Computed values

formula  symmetry  system  theory  result
Si5GeN8  Cc  -1.6% uniaxial deformation along [100]  r²SCAN  hole mass (harmonic mean over directions) 1.452 m_e; energy relative to the unstrained cell 3.040 meV/atom; uniaxial stress, positive in tension -5.407 GPa
NiPdPt2Si4  Pm  -1% equibiaxial strain in (001)  GGA-PBEsol  lattice constant a 5.386 Å; lattice constant b 3.474 Å; lattice constant c 5.950 Å; density 9.958 g/cm³; mean distance to the nearest neighbour 2.368 Å; shortest distance from Si to its first shell of neighbours 2.331 Å
SnSi3C2Ge2  P3m1  -  r²SCAN  density of states within about 0.4 eV of the Fermi level 0.235 states/eV per atom
AlAg  Cmmm  at 10 gigapascals  GGA-PBE  density of states within about 0.2 eV of the Fermi level 0.257 states/eV per atom; mean Fermi velocity 10.38 10⁵ m/s